Computed values

Mg2CuGaSe4 (magnesium copper gallium selenide) in #121 by r2SCAN (remark: without LO-TO splitting) -> highest zone-center phonon frequency 304 cm⁻¹
NaInTiF6 (sodium indium titanium fluoride) in #149 by HISS -> lowest optical phonon at the zone centre (negative if imaginary) 44.25 cm⁻¹
CsMg4PAs2 in P4/mmm by DD-RSH-CAM -> computed smallest direct gap 2.227 eV
Na2BiInTe4 (sodium bismuth indium telluride) in #10 by MACE-MPA-0 (machine-learned potential) -> lowest optical phonon at the zone centre (negative if imaginary) 29.85 cm⁻¹
TiVSi2 in Pmc21 by optB86b-vdW -> density of states within about 0.2 eV of the Fermi level 0.693 states/eV per atom
SrSn3Se4 (strontium tin selenide) in #65 by PBEsol -> shear modulus (Hill average) 27.42 GPa, Young's modulus (Hill average) 70.15 GPa, Poisson's ratio (Hill average) 0.279, longitudinal speed of sound in a polycrystal 3.947 km/s, transverse speed of sound in a polycrystal 2.184 km/s, elastic Debye temperature 240.2 K
TiRu6Rh in Fm-3m by HISS -> density of states within about 0.2 eV of the Fermi level 0.836 states/eV per atom
GaB2N2P in #119, at 6 GPa by HSE06 -> computed band gap 1.86 eV